Compound  Space group  System  Functional  ΔE (PBEsol) with respect to the trial's reported lower-lying structure [meV per atom]
YNiSi  Pnma  compare: structure  PBEsol against the same structure relaxed again  -23
tantalum  #229  compare: structure  PBEsol against the same structure relaxed again  -13